Computed values

heavily doped AlP (F-43m) with 3.12% substitution of P by Se ([Se] = 7.6×10²⁰ cm⁻³), periodically repeated neutral dopants, lattice constants fixed at the undoped r2SCAN values, no SOC / r²SCAN (remark: not checked against measurements) / Fermi energy EF above the conduction-band minimum (CBM): 0.333 eV